Calculated properties

We ran r²SCAN+rVV10 on a dilute solid solution of zirconium in gray antimony (Sb) (remark: it replaces Sb) and found that its enthalpy of solution from the pure element is 0.30 eV, its ΔH_sol at saturation is 2.29 eV and its ΔV is -9.4 Å³ per solute atom.
We ran r²SCAN on a dilute solid solution of nickel in D022 titanium trialuminide (remark: it replaces Ti; with a chemical potential of -1.72 eV for the replaced atom) and found that its enthalpy of solution from the pure element is -0.42 eV.
When a dilute solid solution of phosphorus in rock salt hafnium nitride in #225 is calculated with r²SCAN (remark: it replaces N; with a chemical potential of -3.23 eV for the replaced atom), the enthalpy of solution from the pure element is 0.29 eV.
We ran r²SCAN on a dilute Hf_Ti center in Ti2CN in #123 (remark: with a chemical potential of -2.06 eV for the replaced atom) and found that its enthalpy of solution from the pure element is -1.93 eV.
When a dilute solid solution of copper in Mn2VTi in #123 is calculated with r²SCAN (remark: it replaces Ti; with a chemical potential of -0.21 eV for the replaced atom), the enthalpy of solution from the pure element is 0.37 eV.
We ran r²SCAN on a dilute solid solution of zinc in alpha-tungsten carbide (remark: it replaces W; with a chemical potential of -0.35 eV for the replaced atom) and found that its enthalpy of solution from the pure element is 4.39 eV.
When a dilute Te solute in Ni3Sn4 in C2/m is calculated with r²SCAN (remark: it replaces Sn; with a chemical potential of 0.0 eV for the replaced atom), the enthalpy of solution from the pure element is 0.20 eV.
We ran r²SCAN on a dilute solid solution of silicon in Sn2RhLa in #63 (remark: it replaces Sn; with a chemical potential of -0.56 eV for the replaced atom) and found that its enthalpy of solution from the pure element is -0.81 eV.
We ran r²SCAN on a dilute solid solution of antimony in C49 hafnium disilicide (remark: it replaces Si; with a chemical potential of 0.0 eV for the replaced atom) and found that its enthalpy of solution from the pure element is 1.19 eV.
When a dilute solid solution of copper in Mn3B4 in #71 is calculated with r²SCAN (remark: it replaces Mn; with a chemical potential of -0.86 eV for the replaced atom), the enthalpy of solution from the pure element is 1.07 eV.
When a dilute P solute in BaMg2Ge2 in I4/mmm is calculated with r²SCAN (remark: it replaces Ge; with a chemical potential of -0.59 eV for the replaced atom), the enthalpy of solution from the pure element is -1.39 eV.
When a dilute solid solution of magnesium in tantalum in #229 is calculated with r²SCAN (remark: it replaces Ta), the enthalpy of solution from the pure element is 1.14 eV, the ΔH_sol at saturation is 1.14 eV, the ΔV is 1.6 Å³ per solute atom and the maximum binding energy between the solute and a neighbouring vacancy is 0.25 eV.
We ran r²SCAN on a dilute Cu solute in Hf3Zn3N in Fd-3m (remark: it replaces Zn; with a chemical potential of -0.34 eV for the replaced atom) and found that its enthalpy of solution from the pure element is -0.21 eV.
When a dilute solid solution of aluminum in RuMg7Y3 in #194 is calculated with r²SCAN (remark: it replaces Mg; with a chemical potential of -0.08 eV for the replaced atom), the enthalpy of solution from the pure element is -0.37 eV.
We ran r²SCAN on a dilute solid solution of copper in Sn2Ti6O in #164 (remark: it replaces Sn; with a chemical potential of -1.06 eV for the replaced atom) and found that its enthalpy of solution from the pure element is 0.45 eV.
When a dilute solid solution of vanadium in B2 CoFe in #221 is calculated with r²SCAN (remark: it replaces Fe; with a chemical potential of -0.43 eV for the replaced atom), the enthalpy of solution from the pure element is 0.09 eV.
We ran r²SCAN on a dilute solid solution of tungsten in L12 IrMn3 (remark: it replaces Mn; with a chemical potential of -0.23 eV for the replaced atom) and found that its enthalpy of solution from the pure element is 0.87 eV.
When a dilute Ca solute on Hf's site in HfB12 in Fm-3m is calculated with r²SCAN (remark: with a chemical potential of -3.21 eV for the replaced atom), the enthalpy of solution from the pure element is -2.94 eV.
When a dilute solid solution of manganese in L10 iron platinum in #123 is calculated with r²SCAN (remark: it replaces Fe; with a chemical potential of -0.43 eV for the replaced atom), the enthalpy of solution from the pure element is -1.04 eV.
We ran r²SCAN on a dilute solid solution of niobium in ZnCaGe in #194 (remark: it replaces Ca; with a chemical potential of -1.78 eV for the replaced atom) and found that its enthalpy of solution from the pure element is 1.18 eV.
We ran r²SCAN on a dilute solid solution of titanium in Cu6YO8 in #225 (remark: it replaces Y; with a chemical potential of -8.09 eV for the replaced atom) and found that its enthalpy of solution from the pure element is -7.27 eV.
When a dilute solid solution of manganese in AgTi2 in #139 is calculated with r²SCAN (remark: it replaces Ag; with a chemical potential of -0.13 eV for the replaced atom), the enthalpy of solution from the pure element is 0.31 eV.
We ran r²SCAN on a dilute solid solution of palladium in hexagonal close-packed zirconium (remark: it replaces Zr) and found that its enthalpy of solution from the pure element is -0.53 eV, its ΔH_sol at saturation is 0.94 eV, its ΔV is -12.2 Å³ per solute atom and its maximum binding energy between the solute and a neighbouring vacancy is 0.17 eV.
When a dilute Si solute in TbAgPb in P63mc is calculated with r²SCAN (remark: it replaces Pb; with a chemical potential of -0.69 eV for the replaced atom), the enthalpy of solution from the pure element is -0.67 eV.
When a dilute B_Si center in ordered TiGe1.5Si0.5 in #20 is calculated with r²SCAN (remark: with a chemical potential of -0.27 eV for the replaced atom), the enthalpy of solution from the pure element is 1.54 eV.
When a dilute solid solution of tin in pyrochlore yttrium iridate is calculated with r²SCAN (remark: it replaces Ir; with a chemical potential of -0.79 eV for the replaced atom), the enthalpy of solution from the pure element is -3.45 eV.
We ran r²SCAN on a dilute solid solution of chromium in Sn3Pt2 in #194 (remark: it replaces Sn; with a chemical potential of -0.13 eV for the replaced atom) and found that its enthalpy of solution from the pure element is 0.57 eV.
When a dilute solid solution of gallium in dizirconium silicide in #140 is calculated with r²SCAN (remark: it replaces Si; with a chemical potential of -2.48 eV for the replaced atom), the enthalpy of solution from the pure element is -1.59 eV.
When a dilute solid solution of rhodium in Au2V3 in #139 is calculated with r²SCAN (remark: it replaces Au; with a chemical potential of -0.21 eV for the replaced atom), the enthalpy of solution from the pure element is -0.47 eV.
When a dilute B_N center in δ1-molybdenum mononitride is calculated with r²SCAN (remark: with a chemical potential of -1.09 eV for the replaced atom), the enthalpy of solution from the pure element is -1.79 eV.
When a dilute solid solution of aluminum in Ru7Co in #187 is calculated with r²SCAN (remark: it replaces Ru; with a chemical potential of 0.0 eV for the replaced atom), the enthalpy of solution from the pure element is -1.03 eV.
When a dilute O_B center in manganese tetraboride in #58 is calculated with r²SCAN (remark: with a chemical potential of -0.09 eV for the replaced atom), the enthalpy of solution from the pure element is 0.14 eV.